First-principles data

B on N's site next to Si on B's site in h-BN [P63/mmc] (at the measured lattice, charge 0, spin 1/2, about Cs symmetry, nucleus: N with 3 B at 1.43 to 1.46 Å, 2.73 Å from the atom with the most spin, mean of 2 alike) was studied in DFT-HSE06, where its a_iso(¹⁴N) equals -0.06 MHz, its axial part b of the ¹⁴N hyperfine interaction (A∥ = a_iso + 2b) equals 0.82 MHz, its ¹⁴N NQCC equals 0.48 MHz, its EFG asymmetry parameter η equals 0.57, its ∫(ρ↑ − ρ↓) dV over the atom's Voronoi cell equals 0.015 electrons and its atomic p spin population ρp (PAW sphere) equals 0.010 electrons.